{"compound": "SrLaCuTe3", "space_group": "P21/m, No. 11", "system": "(010) face, 8.7 Å thick layer", "method": "vdW-DF-cx", "remark": "doubtful: it includes the strain energy of another functional's geometry", "surface energy per unit area [J/m²]": 0.7}
{"compound": "ZrPtPdIn", "space_group": "F-43m", "system": "(110) surface, 9.3 Å film", "method": "DFT-HSE06", "calculated band gap [eV]": 0.0}
{"compound": "Sb2S3", "space_group": "P21/c, No. 14", "system": "two-dimensional crystal, 2-layer stack", "method": "HSE06+D3", "calculated band gap [eV]": 2.7, "observed": "bulk Sb2S3 (orthorhombic, Pnma): band gap 1.7 eV (300 K)"}
{"compound": "Mn2FeGaC", "space_group": "P4/mmm", "system": "neutral Fe-on-Ga antisite, 30-atom cell, from the pure elements", "method": "r2SCAN+rVV10", "ΔE_f [eV]": 0.8}
{"compound": "HfNiAuAl", "space_group": "P-3m1, No. 164", "method": "HSE12s", "DOS within ~0.4 eV of E_F [states/eV per atom]": 0.347}
{"compound": "La6IrTe2", "space_group": "P31m", "system": "Se substituting for Te, 1 in 6", "method": "DFT-r2SCAN", "DOS within ~0.4 eV of E_F [states/eV per atom]": 0.976}
{"compound": "Ca4Bi2Sb", "space_group": "I-42d, No. 122", "system": "neutral Sb-on-Bi antisite defect, 28-atom cell, μ_i = μ_i(pure element)", "method": "DFT-HSE06", "remark": "doubtful: it includes the strain energy of another functional's geometry", "ΔE_f [eV]": -0.3}
{"compound": "Sr4Te3Se5", "space_group": "P1, No. 1", "method": "r2SCAN+D3(BJ)", "remark": "doubtful: it includes the strain energy of another functional's geometry", "formation energy from the elements [eV per atom]": -1.5}